Computed values

Formula; System; Functional; Remark; Result
Si–O bond scission in aqueous Si(OSiH₃)₂(OH)-OSiH₃, a molecular model of SiO₂, by H2O with the aid of HF; 1 M etchant, 3 more waters treated explicitly, associative channel; PBE0-D3(BJ)/SMD//B3LYP-D4; "this method missed its lab check; the change with temperature is unreliable"; log10 of the Eyring rate per bond in s⁻¹ (80 °C, 1 mol/L of etchant) -1.6
gas-phase reaction Y(Me-amd)3 + H2O → Y(OH)(Me-amd)2 + HMe-amd; Me-amd: N,N'-dimethylacetamidinato; r2SCAN-D4//PBE0-D3(BJ); not checked against measurements; reaction enthalpy at 298 K 13.8 kJ/mol